With r²SCAN, we obtain for TlLi2I3 (P-4m2, no. 115) (pressure: 3 GPa) a change in volume of -12.11 %.
Calculations on Al2ScN3 (P3m1, no. 156) (pressure: 4 GPa) with r²SCAN yield a change in volume of -2.095 %.
With r²SCAN, we obtain for Ga2Ni2MgLa (P-3m1, no. 164) (pressure: 3 GPa) a change in volume of -3.124 %.
With r²SCAN, we obtain for InAl2N3 (P3m1) (at 4.5 GPa) a change in volume of -2.352 %.
Calculations on ordered In0.8Ga0.2As0.2Sb0.8 (R3m, no. 160) (pressure: 1.5 GPa) with r²SCAN yield a change in volume of -2.927 %.
With r²SCAN+D3(BJ), we obtain for Cr2S3Se (P3m1) (at 4 GPa) a change in volume of -7.206 %.
Calculations on Ir2Ti2Ca (I4/mmm, no. 139) (pressure: 5 GPa) with r²SCAN yield a change in volume of -3.354 %.
Calculations on AuCoBa2N (P4/mmm, no. 123) (pressure: 1.5 GPa) with r²SCAN yield a change in volume of -2.233 %.
With r²SCAN, we obtain for ordered Sc0.25Ga0.25Al0.5N (P4mm, no. 99) (pressure: 2 GPa) a change in volume of -0.825 %.
Calculations on In2TaTi3 (P4/mmm, no. 123) (pressure: 2.5 GPa) with r²SCAN yield a change in volume of -2.030 %.
Calculations on Sn6Si3Ge (R3m) (at 3 GPa) with r²SCAN yield a change in volume of -4.688 %.
With HSE06, we obtain for Ga2In5P5As2 (R3m, no. 160) (pressure: 1 GPa) a change in volume of -1.390 %.
With PBEsol, we obtain for Ti2Ba3S7 (I4/mmm, no. 139) (pressure: 2 GPa) a change in volume of -2.719 %.
With r²SCAN, we obtain for ZrY2N3 (P-3m1, no. 164) (pressure: 8 GPa) a change in volume of -3.650 %.
Calculations on ordered Sc0.4In0.4Al0.2N (R3m, no. 160) (pressure: 2 GPa) with r²SCAN yield a change in volume of -0.924 %.
Calculations on AlGa3B3N7 (R3m, no. 160) (pressure: 12 GPa) with r²SCAN yield a change in volume of -4.491 %.
With r²SCAN, we obtain for GaAl2N3 (I-4m2) (at 3 GPa) a change in volume of -1.415 %.
With r²SCAN, we obtain for LaRu2SiAs (I4mm) (at 4 GPa) a change in volume of -2.937 %.
With r²SCAN, we obtain for Mg2SrH6 (P4/mmm, no. 123) (pressure: 16 GPa) a change in volume of -21.30 %.
With r²SCAN, we obtain for Ba2NF (R-3m) (at 2 GPa) a change in volume of -3.460 %.
With r²SCAN, we obtain for RhZr2Mg (P4mm, no. 99) (pressure: 3 GPa) a change in volume of -2.920 %.
Calculations on Sn2TiS3Se3 (P3m1) (at 2 GPa) with r²SCAN+rVV10 yield a change in volume of -5.417 %.
With r²SCAN, we obtain for Mg2ZnO3 (I4/mmm) (at 16 GPa) a change in volume of -7.317 %.
With r²SCAN, we obtain for ordered GeS0.25Se0.25Te0.5 (R3m, no. 160) (pressure: 4.5 GPa) a change in volume of -10.16 %.
Calculations on Mg4CsPAs2 (P4/mmm, no. 123) (pressure: 4.5 GPa) with r²SCAN yield a change in volume of -10.95 %.
With PBEsol, we obtain for La2MgZnN (P4/mmm) (at 3 GPa) a change in volume of -3.798 %.
With r²SCAN+D3(BJ), we obtain for SbNS2F6 (C2/m) (at 3 GPa) a change in volume of -11.50 %.
Calculations on HfO2 (P42/nmc, no. 137) (pressure: 5 GPa) with r²SCAN yield a change in volume of -2.328 %.
Calculations on ordered CaCuSb0.25As0.75 (I4mm, no. 107) (pressure: 5 GPa) with r²SCAN yield a change in volume of -6.371 %.
With r²SCAN, we obtain for Au4MnHf (P4/mmm, no. 123) (pressure: 16 GPa) a change in volume of -8.260 %.
With r²SCAN, we obtain for TaO (R-3m) (at 16 GPa) a change in volume of -5.091 %.
Calculations on ordered Si0.5Ge0.3Sn0.2 (R3m, no. 160) (pressure: 2 GPa) with r²SCAN yield a change in volume of -2.595 %.